reaction Cu(acac)2* → Cu(CH3C(O)CHC(CH2)O)(acac)* + H* on Al-terminated θ-CuAl2(001) precovered with 21.9 Cu per nm², 1.83 nm² cell, acac: acetylacetonate by r2SCAN+rVV10//rev-vdW-DF2 (remark: the same calculation in rev-vdW-DF2 missed its lab check on clean surfaces' barriers; the surface itself rearranges; the layer rearranges into a lower form than its reference; an adsorbed state may be short-lived; it may split as it lands; counts from the reactant's rearranged layer; the top may be too high, as its layer is in a higher form than the reactant's; the layer is metastable) → activation barrier relative to the adsorbed reactant 0.86 eV
gaseous Ti(OEt)⁺, triplet, cation of: ethoxotitanium by ωB97X-D3(BJ) → Ti–O distance 1.716 Å
CH3NCH(ads) → CH3NC(ads) + H(ads) on Ni-terminated δ-Ni2Si(100) (axes b < a < c) by r2SCAN+rVV10//rev-vdW-DF2 (remark: the same calculation in rev-vdW-DF2 missed its lab check) → activation barrier relative to the adsorbed reactant 0.94 eV
S on O's site near the interface of amorphous Al2O3 on monolayer MoS2, 3-coordinated site (all Al) in amorphous Al2O3, 1.0 Å away from interface 1 by HSE06+D3(BJ) (remark: one site in one model; a metastable level; includes a wider rearrangement of the stack; not converged with the cell's size; this method missed its lab check; includes rebonding) → vertical level above valence band of monolayer MoS2 (charge +2 to +1) 1.79 eV, structural relaxation energy after vertical charging, q = +2 to q = +1 0.92 eV, configuration coordinate displacement ΔQ for the +2/+1 transition 9.4 amu^½ Å
W_Al defect 4.9 Å beneath the Al/Sc-terminated (111) surface of Al3Sc by rev-vdW-DF2 (remark: this method missed its lab check on pure metals) → W-for-Al substitution energy vs. solid tungsten and aluminum 1.49 eV
bare (111)-oriented aluminum surface, Cl atom (in Cl3Hf; bonded to Hf; one of 3 alike) of the adsorbed product of the step HfCl4 → HfCl3* + Cl*, adsorbed at an areal density of 0.91/nm² by r2SCAN+rVV10 (remark: the product may have lower forms) → Cl-Hf bond distance 2.33 Å, z coordinate relative to the highest non-hydrogen atom of the slab without adsorbate 3.3 Å
a-InGaZnO (In:Ga:Zn = 1:1:4), O atom (bonded to 1 In and 2 Zn; to 1 In and 3 Zn without the defect; 1.64 Å from the defect) at interstitial H (charge +1; as a hydroxyl; nearest metals Zn at 2.4 Å, Zn at 2.4 Å, Zn at 2.5 Å, Zn at 2.7 Å and Zn at 2.8 Å) by LAK on r2SCAN geometries (remark: such values missed their lab check; a learned potential made the glass; the sign means little, as η is near 1) → ¹⁷O NMR quadrupolar coupling parameter C_Q -3.89 MHz
the reaction TaBr5* + AlI3* → AlBrI3* + TaBr4* on Al-terminated Al3Ta(110) by harmonic transition-state theory on r2SCAN+rVV10//rev-vdW-DF2 (remark: the same calculation in rev-vdW-DF2 missed its lab check on barriers; further bonds break past the saddle) → log10 of the forward rate constant in site⁻¹ s⁻¹ at 200 °C and unit coverages 2.4, log10 of the forward rate constant in site⁻¹ s⁻¹ at 300 °C and unit coverages 4.1, log10 of the forward rate constant in site⁻¹ s⁻¹ at 400 °C and unit coverages 5.4
gas-phase ligand exchange AlH(CH3)2 + AlH3 → AlH2(CH3) + AlH2(CH3) by ωB97X-D3(BJ) → ΔS_rxn at 298 K and 1 bar 15.9 J/(mol K), zero-point energy difference (products minus reactants) 1.0 kJ mol⁻¹
a-SiO2 with a surface OH coverage of 4.1 per nm², reaction nPrCOOH → C4H7O2* + H* (by O-H scission, opening one of the surface's Si-O bonds; nPrCOOH = butanoic acid), slab cell with a surface area of 1.45 nm² by ωB97M-V//r2SCAN+rVV10 (remark: not checked against measurements; one patch of a glass that a learned potential made; the slab has a lower form) → ΔE_rxn (separated reactants → adsorbed products) -0.90 eV
free-standing (100) film of 3 cation layers cut from body-centred tetragonal (P42/mnm) AlN, orientation given in the axes of a 5.3 × 5.3 × 3.1 Å cell, both faces clean by r2SCAN+rVV10 (remark: the same calculation in HSE06 missed its lab check; the k-mesh can miss a band edge) → ionisation energy I from bulk Ev (mean of top and bottom faces) 6.11 eV
surface reaction TiNF3(ads) + H(ads) → TiNF2(ads) + HF(ads) on N/Ti-terminated TiN(100) by RPBE//rev-vdW-DF2 (remark: freeing the products takes more than this barrier; a reactant or product has no intact minimum) → E_act vs. separately adsorbed reactants 1.40 eV
a-InGaZnO (In:Ga:Zn = 4:2:3), In atom (bonded to 6 O at 2.10 to 2.38 Å), defect-free quenched configuration #4 by r²SCAN (remark: such values missed their lab check, which had only other elements; a learned potential made the glass) → ¹¹⁵In NQCC (C_Q) -162 MHz, asymmetry ηQ of the quadrupole coupling tensor 0.15
gaseous InCl2(Me-amd), name: dichloro(N,N'-dimethylacetamidinato)indium by ωB97X-D3(BJ) → Hirshfeld partial charge on indium 0.61 e, Hirshfeld charge on each Cl atom -0.29 e, Hirshfeld charge on the N,N'-dimethylacetamidinato ligand -0.04 e
a-Ga-Zn-O (cation ratio Ga:Zn = 5:1), O atom (bonded to 1 Ga and 2 Zn; 3.93 Å from the defect) at an O vacancy holding two H (charge +2; as one H on metal and a hydroxyl; the missing O was bonded to 2 Ga and 2 Zn; nearest metals Ga at 1.8 Å, Zn at 2.2 Å, Ga at 2.3 Å, Zn at 2.5 Å and Ga at 3.2 Å) by HSE06 on r2SCAN geometries (remark: such values missed their lab check; a learned potential made the glass) → ¹⁷O NMR quadrupolar coupling parameter C_Q 5.87 MHz
gaseous La(iPrCp)3, name: tris(isopropylcyclopentadienyl)lanthanum by B2GP-PLYP-D3(BJ)//ωB97X-D3(BJ) (remark: not checked against measurements) → vertical ionization energy 6.98 eV, adiabatic ionization energy (rearranged cation) 6.98 eV, AEA (anion rearranges) 0.32 eV, E(neutral) − E(anion) at the rearranged anion geometry 0.39 eV
Si (silicon), substitutional Nb dopant (Nb(Si)), charge 0, spin 1/2, about D2d symmetry, nucleus: Si with 3 Si at 2.34 to 2.35 Å and 1 Nb at 2.51 Å, 2.51 Å from the atom with the most spin, mean of 4 alike by PBEsol on HSE06 geometries (remark: the isotropic part lacks core polarization) → ²⁹Si a_iso 23.0 MHz, anisotropic HF interaction constant b for ²⁹Si (defined by A∥ = a + 2b) 0.70 MHz
SiHF3* → SiF3* + H* on the Si-terminated TaSi2(10-12) surface by RPBE//rev-vdW-DF2 (remark: not checked against measurements) → reaction energy with each species adsorbed separately -0.37 eV
product complex of the gas-phase protolysis Rh(acac)(cod) + HCl → Rh(cod)Cl + Hacac, singlet; Hacac: acetylacetone (enol), acac: acetylacetonate, cod: 1,5-cyclooctadiene by ωB97M-V//ωB97X-D3(BJ) (remark: not checked against measurements) → relative enthalpy ΔH at 298 K (isolated reactants taken as zero) -45.5 kJ mol⁻¹
a-InGaZnO (In:Ga:Zn = 1:4:1), O atom (bonded to 3 Ga and 1 Zn at 1.94 to 2.31 Å), defect-free quenched configuration #1 by LAK on r2SCAN geometries (remark: such values missed their lab check; a learned potential made the glass) → ¹⁷O NMR quadrupolar coupling parameter C_Q 2.69 MHz
gaseous GeCl(PMe3), name: chloro(trimethylphosphine)germanium by ωB97M-V//ωB97X-D3(BJ) (remark: not checked against measurements) → adiabatic ionisation energy 6.01 eV
one Co atom on free-standing monolayer 1H-MoTe2 with two Te vacancies, one in each face and as close as they can be by rev-vdW-DF2 on r2SCAN+rVV10 geometries (remark: the same calculation in r2SCAN+rVV10 missed its lab check) → maximum binding energy over all sites, relative to the free atom (positive = bound) 3.57 eV, penetration transition-state energy vs. free atom -3.47 eV, most favourable site energy, adatom on the perfect sheet taken as zero -1.21 eV, energy at the top of the pass-through path measured from the adatom state on the pristine monolayer -1.11 eV
electron-induced heterolysis ZrCl3(O2CH) → ZrCl3⁺ + O2CH⁻ in the gas phase by B2GP-PLYP-D3(BJ)//ωB97X-D3(BJ) (remark: not checked against measurements) → 0 K thermochemical threshold energy 9.69 eV
gaseous Rh(allyl)2⁻, singlet, anion of: bis(allyl)rhodium by ωB97X-D3(BJ) → zero point energy (ZPE) 3.788 eV
low-density amorphous structure of InGaZnO4 at 4.75 grams per cubic centimetre, O atom (bonded to 1 In, 1 Ga and 1 Zn; 3.38 Å from the defect) at interstitial H (charge -1; as a hydroxyl; nearest metals Ga at 2.3 Å, Zn at 2.4 Å, In at 2.6 Å, Zn at 2.9 Å and In at 3.0 Å) by HSE06 on r2SCAN geometries (remark: such values missed their lab check; a learned potential made the glass; metals trap two of the electrons, and in HSE06 such forms are almost never as stable as charge +1) → ¹⁷O NMR quadrupolar coupling parameter C_Q 6.03 MHz
InP (indium(III) phosphide), Au replacing In (Au(In)), neutral defect with 2 unpaired electrons, concentration 1 × 10²⁰ cm⁻³ by HSE06 (partly with r2SCAN force constants) + T-matrix and Boltzmann transport (remark: the same calculation in r2SCAN missed its lab check; leaves out scattering by the defect's spin or reorientation; from a small supercell, whose images affect the defect strongly) → average mass-only phonon-defect scattering rate at 0.5 THz 0.026 ns⁻¹, average mass-only phonon-defect scattering rate at 1 THz 0.75 ns⁻¹, average mass-only phonon-defect scattering rate at 1.5 THz 17 ns⁻¹, average mass-only phonon-defect scattering rate at 2 THz 29 ns⁻¹, average mass-only phonon-defect scattering rate at 3 THz 14 ns⁻¹
GaN (gallium(III) nitride), H-As pair (H(i)–As(N)), μ_tot(q = 0) = 1 μB, μ_tot(q = -1) = 0 μB, q = 0 in a metastable atomic configuration by HISS (remark: one charge is never the lowest (negative U); other motions may carry the capture; the carrier moves to other atoms on the way, and a lower barrier may exist; such barriers missed their lab check, and real ones can be far lower) → Marcus barrier for hole capture in charge state -1 0.38 eV
regular C-C bond with added 2 H near the interface of SiO2 on the polar faces of 4H-SiC (model 4), distance from interface 1 1.1 Å, within 4H-SiC, (0001) Si-face in contact with SiO2 by HSE06 (remark: one site in one model; a metastable level; this method missed its lab check) → Fermi level above the 4H-SiC VBM at which charge states -1 and -2 have equal formation energy 2.62 eV
Mo (molybdenum) in No. 229, freestanding 2.37-nm-thick (100)-oriented thin film, 15-layer slab by r²SCAN → optimized spacing between layers 1 and 2, counted from the top surface 1.374 Å, optimized spacing between layers 2 and 3, counted from the top surface 1.639 Å, optimized spacing between layers 3 and 4, counted from the top surface 1.538 Å
reaction Rh(EtCp)(CO)2(g) + 41/2 H2O2(g) → Rh(s) + 9 CO2(g) + 25 H2O(g) by r2SCAN+rVV10//rev-vdW-DF2 (remark: this method missed its lab check, putting depositions too far uphill) → ΔE_rxn (electronic) -66.19 eV, Gibbs free energy of reaction at 200 °C and 1 bar partial pressure of each gas -74.43 eV, Gibbs free energy of reaction at 300 °C and 1 bar partial pressure of each gas -76.06 eV, Gibbs free energy of reaction at 400 °C and 1 bar partial pressure of each gas -77.65 eV
surface reaction Si2H6(ads) + Cl(ads) → SiH3SiH2(ads) + HCl(ads) on Ni/Si-terminated NiSi(111) by harmonic transition-state theory on rev-vdW-DF2 (remark: this method missed its lab check on barriers) → log10 of the forward rate constant in site⁻¹ s⁻¹ at 200 °C and unit coverages 1.0, log10 of the forward rate constant in site⁻¹ s⁻¹ at 300 °C and unit coverages 3.2, log10 of the forward rate constant in site⁻¹ s⁻¹ at 400 °C and unit coverages 4.8, log10 of the backward rate constant in site⁻¹ s⁻¹ at 300 °C and unit coverages 6.7
α-AlF3(01-12) with an added AlF3 monomer, reaction Al(C2H5)2* + F* + C2H6(g) → Al(C2H5)3* + HF(g) at the added Al atom (originally bonded to 5 F), A = 1.92 nm² per surface cell by HSE06-D3(BJ)//r2SCAN+rVV10 (remark: not checked against measurements; a state may be metastable) → energy change on ligand uptake 2.83 eV